Relaxed structures from a DFT study of a Ga vacancy near the interface of Al2O3 on In0.5Ga0.5As(110)

They can include metastable forms and reference structures, such as a clean host or a free molecule. Learned potentials proposed many of the starting structures, and made any amorphous part.

A periodic cell (Al60As54Ga29H4In24O90, charge +2, net moment 1 μB), relaxed in r2SCAN:
261
Lattice="11.849 0 0 0 12.4576 0 0.4713 -0.3127 30.4117" pbc="T T T"
As 1.644 4.11 0.169
As 1.651 8.209 0.229
As 7.349 8.283 0.188
As 1.613 12.405 0.348
As 7.819 4.17 0.434
Ga 3.099 6.146 0.492
Ga 9.076 1.927 0.638
Ga 8.896 6.482 0.664
Ga 8.928 10.061 0.724
As 7.724 12.303 0.807
Ga 2.737 2.063 0.874
Ga 2.726 10.287 0.851
H 8.524 12.33 2.095
In 0.21 4.115 2.372
In 0.261 8.209 2.449
In 6.107 4.144 2.477
In 6.043 8.198 2.47
In 0.151 12.343 2.53
As 10.475 2.024 2.643
As 4.443 2.098 2.635
As 4.419 6.144 2.601
As 10.426 6.194 2.574
As 4.387 10.247 2.659
As 10.428 10.231 2.661
In 5.838 12.38 2.699
As 1.656 4.069 4.611
As 7.639 4.062 4.612
Ga 9.014 6.133 4.641
As 1.741 8.189 4.639
As 7.607 8.198 4.6
Ga 3.053 2.013 4.706
Ga 9.028 1.983 4.685
Ga 3.102 6.089 4.67
Ga 3.042 10.288 4.736
Ga 8.968 10.267 4.669
As 1.679 12.386 4.688
As 7.599 12.371 4.677
In 11.857 -0.008 6.736
In 11.854 3.943 6.675
In 6.097 4.039 6.744
As 10.351 6.124 6.723
In 6.017 8.178 6.689
In 11.945 8.191 6.666
As 10.352 10.29 6.719
As 4.438 1.994 6.772
As 4.434 6.098 6.75
As 4.449 10.297 6.776
In 6.069 12.386 6.8
As 10.115 1.992 6.893
Ga 3.022 1.946 8.816
As 7.753 3.909 8.768
As 1.607 3.993 8.788
Ga 3.014 6.038 8.773
Ga 8.964 6.038 8.787
As 7.606 8.149 8.777
As 1.68 8.162 8.756
Ga 3.023 10.244 8.797
Ga 8.991 10.211 8.778
As 1.637 12.34 8.805
As 7.689 12.311 8.872
As 10.107 1.879 10.806
In 6.098 3.932 10.818
As 4.447 6.015 10.784
In 6.004 8.109 10.848
In 11.932 8.121 10.831
As 4.433 10.218 10.833
As 10.341 10.223 10.84
In 11.868 -0.078 10.888
As 4.41 1.924 10.883
In 11.831 3.86 10.879
As 10.33 6.044 10.874
In 6.019 12.315 10.902
Ga 8.866 10.212 12.821
As 1.683 3.934 12.927
Ga 3.101 5.971 12.851
Ga 8.918 5.99 12.915
As 1.746 8.076 12.85
As 7.574 8.092 12.944
Ga 3.097 10.165 12.907
As 1.73 12.245 12.909
Ga 3.076 1.883 12.989
Ga 8.981 1.865 12.999
As 7.557 3.931 13.008
As 7.529 12.293 13.043
In 11.827 8.06 14.783
As 10.288 10.146 14.782
In 11.903 12.184 14.906
As 10.318 5.949 14.953
As 4.369 6.01 14.966
As 4.415 10.129 15.015
As 10.441 1.846 15.056
As 4.407 1.89 15.137
In 12.014 3.946 15.068
In 6.011 8.048 15.054
In 6.014 3.937 15.152
In 6.007 12.24 15.232
Ga 2.583 6.314 16.651
Ga 2.71 9.922 16.782
Ga 8.995 10.043 16.858
Ga 2.807 1.965 17.029
As 1.664 12.217 16.977
As 7.94 3.693 17.057
Ga 9.03 5.909 17.066
As 1.059 8.149 17.066
As 7.913 12.262 17.091
As 7.583 7.948 17.193
As 1.507 4.163 17.315
Ga 9.729 1.782 17.441
O 3.571 6.689 18.24
H 3.483 9.511 18.19
O 10.379 10.033 18.259
H 7.185 3.799 18.365
O 10.899 2.898 18.507
O 3.42 1.499 18.899
O 9.983 5.572 18.868
O 10.465 0.572 18.977
O 4.997 4.152 19.111
Al 11.394 4.527 19.172
Al 11.021 11.413 19.159
Al 2.143 0.181 19.323
Al 3.838 5.409 19.398
Al 3.878 8.035 19.368
O 5.282 9.146 19.548
Al 7.083 8.523 19.625
O 8.092 9.965 19.642
Al 9.787 9.174 19.719
O 0.807 11.248 19.77
O 8.807 7.742 19.868
Al 11.205 1.894 20.005
Al 4.035 2.776 19.971
O 6.311 11.699 19.979
O 2.806 4.19 20.215
O 3.256 11.31 20.186
O 1.134 1.415 20.278
Al 9.009 6.104 20.26
O 2.295 8.413 20.283
Al 4.938 10.7 20.338
O 5.956 2.381 20.408
Al 6.258 4.103 20.373
O 0.692 5.737 20.383
O 4.564 6.687 20.413
O 7.359 5.471 20.503
Al 1.927 10.148 20.525
O 11.319 8.617 20.648
O 10.108 10.829 20.732
Al 6.343 0.762 20.775
O 10.954 3.659 20.782
Al 8.158 11.267 20.763
Al 0.81 7.45 20.862
O 8.083 0.603 21.085
O 6.755 8.026 21.391
Al 1.686 4.681 21.493
Al 5.916 6.436 21.556
O 10.686 1.225 21.674
O 3.573 2.215 21.655
Al 1.888 1.851 21.807
O 5.422 4.617 21.861
O 9.837 6.002 21.874
Al 11.221 10.024 21.958
O 5.255 0.461 22.065
O 1.231 10.024 22.145
O 5.027 10.259 22.09
Al 9.033 1.474 22.238
Al 10.209 4.274 22.268
O 7.789 10.564 22.382
O 1.167 3.268 22.522
O 8.754 3.204 22.616
Al 6.496 9.319 22.552
O 2.646 5.515 22.704
O 0.589 7.129 22.68
O 1.442 0.56 22.96
Al 4.835 2.029 22.993
Al 10.651 7.22 22.999
Al 11.495 0.48 23.06
O 5.195 6.687 23.137
O 10.447 8.949 23.155
Al 4.775 11.66 23.24
Al 4.35 5.106 23.327
O 11.062 11.301 23.288
O 8.959 0.498 23.712
O 11.151 4.457 23.73
Al 1.985 9.724 23.716
O 2.905 8.242 23.827
O 6.462 2.016 23.883
Al 1.98 6.685 23.907
O 4.293 3.483 24.026
Al 7.974 11.45 23.958
O 4.104 0.791 24.148
Al 7.598 3.356 24.121
O 3.238 10.942 24.133
O 6.162 8.805 24.18
O 6.272 11.74 24.188
Al 0.485 3.066 24.305
O 11.199 1.628 24.358
Al 4.546 7.721 24.394
Al 2.366 0.637 24.49
O 10.151 6.789 24.625
Al 10.733 10.094 24.59
O 6.911 4.809 24.654
O 3.63 6.088 24.904
O 0.712 9.739 24.908
O 2.082 2.309 24.96
O 8.88 10.325 24.95
Al 9.525 1.341 25.231
Al 6.006 0.709 25.288
Al 11.253 5.407 25.27
O 8.832 2.979 25.351
O 0.93 6.464 25.389
Al 3.716 2.871 25.574
O 12.104 3.907 25.866
Al 6.574 8.576 25.898
O 2.08 -0.137 26.036
O 7.733 0.516 25.959
Al 3.348 11.084 25.968
O 7.542 7.076 26.066
O 4.837 8.249 26.117
Al 9.292 7.101 26.158
O 5.017 1.863 26.341
Al 6.863 5.379 26.288
O 4.949 11.549 26.313
O 10.79 10.381 26.367
Al 3.803 5.682 26.641
O 3.01 4.06 26.738
O 10.219 5.718 26.767
O 2.537 9.775 26.823
Al 0.669 10.006 26.767
Al 9 10.164 26.784
O 10.11 1.478 26.879
O 7.152 9.888 26.924
O 5.392 5.513 27.093
Al 1.202 6.881 27.142
Al 9.001 3.115 27.155
Al 1.34 3.734 27.255
O 9.466 8.436 27.293
O 2.919 7.031 27.436
O 7.749 4.375 27.482
Al 3.758 8.63 27.508
O 12.17 8.339 27.596
Al 7.931 0.399 27.727
Al 5.772 10.799 27.699
Al 1.772 0.387 27.795
O 0.959 2.037 27.817
O 0.764 5.334 27.959
O 0.515 11.526 27.962
O 9.094 11.529 27.983
Al 4.961 1.275 28.094
Al 11.101 1.917 28.248
O 6.293 -0.056 28.306
O 3.392 0.615 28.287
O 8.052 2.052 28.264
O 10.417 3.568 28.322
Al 10.875 5.27 28.355
O 4.751 9.645 28.484
Al 10.679 8.308 28.627
Al 6.958 3.381 28.842
Al 10.739 11.536 28.793
O 5.434 2.641 29.026
O 10.521 6.66 29.366
O 10.708 0.768 29.512
O 10.592 9.865 29.504
H 4.638 5.86 29.76

A periodic cell (Al60As54Ga29H4In24O90, charge +3), relaxed in r2SCAN:
261
Lattice="11.849 0 0 0 12.4576 0 0.4713 -0.3127 30.4117" pbc="T T T"
As 1.684 4.12 0.125
As 1.662 8.212 0.163
As 7.356 8.262 0.159
As 1.658 12.423 0.294
As 7.831 4.14 0.41
Ga 3.121 6.174 0.463
Ga 9.088 1.912 0.628
Ga 8.902 6.457 0.627
Ga 8.944 10.015 0.712
Ga 2.773 10.286 0.745
Ga 2.804 2.084 0.8
As 7.774 12.279 0.849
H 8.611 12.294 2.111
In 0.251 4.118 2.313
In 0.305 8.202 2.39
In 6.061 8.203 2.426
In 6.144 4.156 2.453
As 10.468 6.188 2.52
In 0.204 12.347 2.465
As 10.52 2.019 2.639
As 4.487 2.109 2.604
As 4.461 6.146 2.567
As 10.484 10.229 2.622
As 4.427 10.258 2.585
In 5.871 12.392 2.672
As 7.672 8.201 4.532
Ga 9.043 2.047 4.648
Ga 3.078 2.055 4.638
As 1.714 4.109 4.554
As 7.703 4.106 4.584
Ga 3.179 6.124 4.64
Ga 9.097 6.167 4.585
As 1.787 8.189 4.578
Ga 9.034 10.239 4.612
Ga 3.072 10.294 4.636
As 1.739 12.399 4.626
As 7.699 12.381 4.699
In 5.818 -0.062 6.435
In 0.205 8.22 6.637
In 6.124 8.185 6.617
In 0.164 -0.033 6.716
In 0.195 4.146 6.676
In 6.148 4.092 6.673
As 4.513 6.134 6.724
As 10.42 6.182 6.686
As 4.47 10.228 6.709
As 10.428 10.323 6.666
As 4.451 2.087 6.754
As 10.403 2.068 6.774
Ga 9.361 9.811 8.749
Ga 3.088 10.308 8.747
As 1.759 -0.062 8.776
As 8.92 1.911 8.793
Ga 3.081 2.025 8.819
As 1.761 4.112 8.77
As 7.739 4.08 8.803
Ga 9.154 6.121 8.799
Ga 3.144 6.17 8.768
As 7.658 8.114 8.759
As 1.748 8.232 8.752
In 12.003 -0.024 10.837
As 10.387 2.081 10.823
As 4.508 6.144 10.808
As 4.501 10.256 10.752
As 10.389 10.342 10.843
As 4.429 2.089 10.895
In 0.2 4.139 10.869
In 6.125 4.089 10.923
As 10.424 6.184 10.907
In 0.197 8.246 10.87
In 6.115 8.194 10.894
In 5.803 -0.04 11.242
As 1.761 -0.081 12.91
Ga 3.161 6.148 12.883
As 1.796 8.239 12.917
Ga 3.158 10.314 12.857
Ga 8.933 10.289 12.865
As 7.678 -0.024 12.975
Ga 9.003 2.071 12.968
As 1.771 4.094 12.961
As 7.632 4.121 13.038
Ga 9.046 6.161 12.995
As 7.641 8.2 12.982
Ga 3.108 2.018 13.058
As 4.595 10.396 14.832
In 11.87 -0.114 14.883
As 10.287 10.29 14.851
As 10.464 2.039 14.962
As 4.4 6.159 14.993
As 10.454 6.172 15.02
In 11.963 8.324 14.957
In 12.046 4.095 15.065
In 6.008 8.214 15.074
As 4.467 2.007 15.156
In 6.028 4.088 15.177
In 6.232 -0.001 15.295
Ga 2.621 6.462 16.706
Ga 3.054 10.351 16.721
As 1.635 -0.069 16.905
Ga 8.915 10.249 16.925
Ga 2.803 2.057 17.04
As 7.948 3.82 16.999
Ga 9.024 6.02 17.044
As 1.422 8.523 17.133
As 7.576 8.066 17.174
As 1.507 4.275 17.318
As 7.814 -0.032 17.395
Ga 9.643 1.733 17.366
H 4.057 10.488 17.927
H 7.147 3.993 18.27
O 3.583 6.641 18.338
O 10.317 10.001 18.276
O 10.849 2.841 18.45
O 3.388 1.462 18.889
O 9.966 5.558 18.852
O 10.455 0.513 18.993
O 4.986 4.068 19.144
Al 11.343 4.465 19.13
Al 10.958 11.359 19.206
Al 2.092 0.143 19.292
Al 3.805 5.291 19.423
Al 3.849 7.851 19.595
Al 7.021 8.454 19.629
O 5.148 9.034 19.57
Al 9.726 9.108 19.72
O 8.036 9.884 19.676
O 0.774 11.195 19.709
O 8.742 7.666 19.855
Al 11.161 1.838 19.976
Al 4.017 2.686 19.998
O 6.253 11.573 20.061
O 2.767 4.093 20.227
O 3.18 11.271 20.222
O 1.095 1.366 20.268
Al 8.982 6.036 20.258
O 2.268 8.363 20.338
Al 4.843 10.619 20.334
O 5.922 2.294 20.42
Al 6.238 4.01 20.417
O 0.676 5.686 20.398
O 7.337 5.386 20.535
O 4.516 6.51 20.538
Al 1.856 10.109 20.528
O 10.902 3.604 20.744
O 11.265 8.546 20.653
Al 6.296 0.672 20.779
O 10.057 10.758 20.754
Al 8.077 11.195 20.779
Al 0.759 7.388 20.895
O 8.032 0.525 21.103
O 6.686 7.952 21.394
Al 1.652 4.614 21.5
Al 5.93 6.324 21.623
O 10.65 1.178 21.678
O 3.532 2.147 21.676
Al 1.843 1.784 21.803
O 5.436 4.502 21.929
O 9.806 5.938 21.871
Al 11.153 9.956 21.979
O 5.213 0.404 22.086
O 1.161 9.972 22.146
O 4.955 10.182 22.101
Al 8.992 1.404 22.237
Al 10.176 4.203 22.253
O 7.738 10.484 22.404
O 1.119 3.202 22.521
O 8.717 3.138 22.613
Al 6.434 9.254 22.558
O 2.611 5.446 22.717
O 0.545 7.074 22.701
O 1.398 0.497 22.962
Al 4.799 1.97 23.007
Al 10.604 7.154 23.008
Al 11.45 0.418 23.06
O 5.182 6.6 23.186
O 10.395 8.882 23.177
Al 4.732 11.596 23.246
O 11.008 11.241 23.304
Al 4.311 5.032 23.354
O 8.912 0.434 23.718
O 11.109 4.391 23.723
Al 1.935 9.664 23.713
O 2.865 8.183 23.829
O 6.426 1.958 23.899
Al 1.941 6.62 23.916
Al 7.928 11.383 23.966
Al 7.567 3.296 24.12
O 4.25 3.415 24.053
O 3.182 10.891 24.135
O 4.069 0.735 24.176
O 6.109 8.744 24.191
O 6.225 11.675 24.205
Al 0.442 2.998 24.303
O 11.158 1.56 24.365
Al 4.502 7.658 24.412
Al 2.324 0.569 24.491
O 10.098 6.717 24.628
Al 10.687 10.037 24.607
O 6.892 4.75 24.664
O 3.578 6.03 24.919
O 0.667 9.681 24.914
O 2.035 2.24 24.972
O 8.835 10.264 24.97
Al 9.489 1.276 25.231
Al 5.975 0.663 25.282
Al 11.204 5.34 25.265
O 8.797 2.913 25.357
O 0.882 6.397 25.391
Al 3.674 2.79 25.588
O 12.054 3.841 25.864
Al 6.529 8.517 25.908
O 2.038 -0.201 26.044
O 7.691 0.455 25.97
Al 3.303 11.017 25.968
O 7.495 7.017 26.08
O 4.794 8.189 26.139
Al 9.245 7.037 26.159
Al 6.822 5.316 26.294
O 4.899 11.469 26.336
O 4.998 1.807 26.36
O 10.749 10.327 26.39
Al 3.763 5.614 26.65
O 2.974 3.991 26.747
O 10.172 5.654 26.768
O 2.496 9.712 26.833
Al 0.634 9.95 26.769
Al 8.952 10.102 26.797
O 10.066 1.405 26.887
O 7.106 9.821 26.948
O 5.351 5.438 27.103
Al 1.164 6.817 27.136
Al 8.956 3.047 27.157
Al 1.301 3.672 27.241
O 9.425 8.372 27.297
O 2.878 6.963 27.447
O 7.704 4.307 27.491
Al 3.712 8.569 27.528
O 12.134 8.277 27.591
Al 7.887 0.334 27.733
Al 5.724 10.732 27.717
Al 1.739 0.335 27.794
O 0.923 1.985 27.824
O 0.725 5.27 27.956
O 0.483 11.475 27.97
O 9.048 11.466 28.004
Al 4.938 1.211 28.1
Al 11.066 1.859 28.239
O 6.255 -0.125 28.328
O 3.357 0.582 28.281
O 8.012 1.986 28.28
O 10.375 3.504 28.325
Al 10.839 5.204 28.343
O 4.695 9.586 28.525
Al 10.649 8.253 28.613
Al 6.918 3.317 28.845
Al 10.706 11.484 28.774
O 5.402 2.56 29.074
O 10.5 6.601 29.362
O 10.68 0.719 29.521
O 10.575 9.812 29.5
H 4.694 5.868 29.762

A periodic cell (Al60As54Ga29H4In24O90, charge +3), relaxed in r2SCAN:
261
Lattice="11.849 0 0 0 12.4576 0 0.4713 -0.3127 30.4117" pbc="T T T"
As 1.635 4.103 0.162
As 1.665 8.196 0.248
As 7.331 8.261 0.185
As 7.8 4.143 0.426
As 1.618 12.415 0.35
Ga 3.1 6.118 0.479
Ga 9.054 1.889 0.634
Ga 8.876 6.45 0.646
Ga 8.91 10.035 0.715
Ga 2.731 10.289 0.813
As 7.702 12.277 0.805
Ga 2.756 2.071 0.856
H 8.498 12.298 2.097
In 0.2 4.123 2.364
In 0.24 8.221 2.443
In 6.098 4.159 2.462
In 6.026 8.213 2.46
In 0.14 12.361 2.515
As 10.457 2.037 2.641
As 4.438 2.12 2.634
As 4.403 6.162 2.599
As 10.415 6.202 2.553
As 10.419 10.249 2.643
As 4.376 10.266 2.641
In 5.824 12.398 2.697
As 1.647 4.1 4.603
As 7.617 4.11 4.6
Ga 9.001 6.166 4.605
As 1.726 8.236 4.63
As 7.603 8.24 4.586
Ga 8.96 10.314 4.642
As 1.672 -0.024 4.673
Ga 3.06 2.05 4.709
Ga 8.981 2.011 4.66
Ga 3.082 6.131 4.664
Ga 3.033 10.331 4.715
As 7.571 12.403 4.678
In 11.926 8.269 6.649
In 11.832 0.064 6.708
In 11.841 4.03 6.662
In 6.09 4.109 6.743
As 4.425 6.172 6.73
As 10.338 6.205 6.687
In 6.01 8.251 6.67
As 4.456 10.378 6.73
As 10.333 10.368 6.699
As 4.457 2.041 6.758
In 6.127 -0.031 6.878
As 10.096 2.074 6.859
As 7.779 3.996 8.726
As 1.623 4.098 8.749
Ga 8.951 6.139 8.743
Ga 3.006 6.165 8.744
As 1.66 8.27 8.735
As 7.64 8.268 8.731
Ga 3.015 10.34 8.728
Ga 8.918 10.391 8.732
As 1.641 -0.006 8.762
As 7.87 0.162 8.821
Ga 3.044 2.048 8.792
In 6.032 -0.038 10.7
In 6.054 4.094 10.719
As 4.453 6.19 10.742
As 4.461 10.331 10.724
As 4.436 2.039 10.85
As 10.338 6.184 10.839
In 6.048 8.247 10.791
In 11.937 8.265 10.835
As 10.329 10.352 10.789
In 12.011 -0.097 10.922
In 0.182 4.177 10.94
As 10.641 2.051 11.648
As 1.799 8.246 12.837
Ga 3.219 10.296 12.847
Ga 8.905 10.339 12.796
As 1.847 -0.132 12.929
As 7.434 -0.101 12.921
Ga 8.537 2.044 12.887
As 1.875 4.14 12.937
Ga 3.204 6.182 12.867
Ga 8.983 6.174 12.914
As 7.585 8.238 12.917
Ga 3.148 1.997 12.998
As 7.444 4.211 12.951
As 10.617 2.073 14.209
In 11.859 -0.143 14.807
As 10.275 10.266 14.793
In 11.96 8.291 14.859
As 4.549 10.344 14.91
In 12.068 4.15 14.958
As 4.397 6.191 15.01
As 10.407 6.172 14.951
In 6.043 8.21 15.06
In 6.16 -0.028 15.249
As 4.441 2.001 15.162
In 5.984 4.089 15.164
Ga 2.595 6.449 16.694
Ga 2.922 10.322 16.732
As 1.534 -0.041 16.915
As 8.024 3.762 16.908
Ga 8.994 10.158 16.889
Ga 2.774 2.051 17.022
Ga 9.062 5.984 17.028
As 1.324 8.467 17.096
As 7.607 8.028 17.172
As 7.9 -0.089 17.279
As 1.458 4.255 17.274
Ga 9.638 1.638 17.618
H 3.865 10.441 17.992
H 7.289 3.832 18.236
O 3.549 6.635 18.336
O 10.353 9.996 18.286
O 10.88 2.802 18.491
O 3.39 1.458 18.873
O 9.983 5.529 18.856
O 10.443 0.507 19.096
O 5.002 4.068 19.126
Al 11.378 4.464 19.139
Al 10.987 11.346 19.226
Al 2.115 0.142 19.299
Al 3.82 5.291 19.417
Al 3.867 7.857 19.573
Al 7.049 8.45 19.622
O 5.17 9.042 19.55
Al 9.753 9.098 19.728
O 8.062 9.882 19.675
O 0.805 11.193 19.719
O 8.771 7.659 19.86
Al 4.034 2.679 19.981
O 6.279 11.588 20.026
Al 11.209 1.841 20.054
O 2.783 4.085 20.213
O 3.208 11.289 20.246
O 1.125 1.355 20.297
Al 9.002 6.026 20.256
O 2.29 8.37 20.326
Al 4.872 10.626 20.328
O 5.946 2.287 20.389
Al 6.252 4.006 20.401
O 0.7 5.678 20.393
O 7.355 5.378 20.519
O 4.545 6.515 20.512
Al 1.892 10.113 20.546
O 11.292 8.54 20.658
Al 6.324 0.673 20.779
O 10.939 3.602 20.762
O 10.085 10.745 20.764
Al 8.109 11.19 20.783
Al 0.785 7.383 20.893
O 8.062 0.521 21.107
O 6.706 7.948 21.384
Al 1.676 4.603 21.5
Al 5.947 6.32 21.611
O 10.677 1.182 21.719
O 3.566 2.141 21.668
Al 1.882 1.774 21.828
O 5.45 4.498 21.914
O 9.824 5.927 21.873
Al 11.181 9.942 21.99
O 5.248 0.397 22.085
O 4.987 10.181 22.09
O 1.188 9.964 22.157
Al 9.009 1.396 22.259
Al 10.194 4.197 22.269
O 7.761 10.48 22.402
O 1.149 3.194 22.53
O 8.736 3.131 22.621
Al 6.458 9.247 22.554
O 2.636 5.439 22.711
O 0.568 7.059 22.699
O 1.422 0.487 22.98
Al 4.824 1.958 23.015
Al 10.627 7.14 23.014
Al 11.474 0.407 23.094
O 5.2 6.593 23.174
O 10.419 8.868 23.182
Al 4.754 11.588 23.245
O 11.032 11.228 23.312
Al 4.336 5.023 23.353
O 8.936 0.421 23.732
O 11.133 4.381 23.734
Al 1.959 9.652 23.726
O 2.886 8.169 23.824
O 6.446 1.945 23.906
Al 1.964 6.608 23.92
Al 7.949 11.372 23.974
Al 7.581 3.287 24.133
O 4.27 3.405 24.052
O 3.215 10.868 24.143
O 4.085 0.717 24.163
O 6.131 8.735 24.185
O 6.246 11.663 24.204
Al 0.464 2.991 24.32
O 11.181 1.551 24.393
Al 4.524 7.649 24.406
Al 2.348 0.567 24.506
O 10.119 6.704 24.633
Al 10.709 10.022 24.615
O 6.898 4.741 24.664
O 3.6 6.019 24.917
O 0.688 9.665 24.922
O 2.06 2.238 24.979
O 8.857 10.249 24.97
Al 5.985 0.636 25.301
Al 9.5 1.267 25.252
Al 11.226 5.333 25.279
O 8.814 2.908 25.364
O 0.903 6.394 25.397
Al 3.693 2.798 25.598
O 12.079 3.838 25.877
Al 6.55 8.512 25.905
O 2.058 -0.21 26.049
O 7.709 0.445 25.977
Al 3.328 11.011 25.976
O 7.515 7.011 26.075
O 4.814 8.181 26.129
Al 9.264 7.03 26.166
Al 6.839 5.313 26.295
O 4.926 11.478 26.331
O 4.998 1.793 26.36
O 10.77 10.32 26.391
Al 3.778 5.614 26.655
O 2.987 3.992 26.756
O 10.194 5.651 26.778
O 2.516 9.706 26.836
Al 0.652 9.943 26.782
Al 8.973 10.097 26.801
O 10.08 1.408 26.902
O 7.125 9.819 26.941
O 5.368 5.439 27.102
Al 1.178 6.815 27.146
Al 8.975 3.048 27.169
Al 1.316 3.671 27.265
O 9.443 8.368 27.299
O 7.723 4.309 27.49
O 2.894 6.963 27.45
Al 3.736 8.562 27.522
O 12.152 8.274 27.612
Al 7.906 0.334 27.744
Al 5.748 10.73 27.717
Al 1.752 0.327 27.8
O 0.939 1.977 27.832
O 0.739 5.272 27.969
O 0.5 11.465 27.981
O 9.067 11.463 28
Al 4.942 1.205 28.11
O 6.269 -0.125 28.327
O 3.369 0.554 28.298
Al 11.08 1.856 28.259
O 8.021 1.988 28.281
O 10.393 3.503 28.337
Al 10.85 5.206 28.363
O 4.721 9.579 28.507
Al 10.656 8.25 28.629
Al 6.925 3.32 28.846
Al 10.719 11.479 28.791
O 5.406 2.571 29.054
O 10.499 6.602 29.373
O 10.689 0.708 29.527
O 10.575 9.808 29.508
H 4.644 5.844 29.754
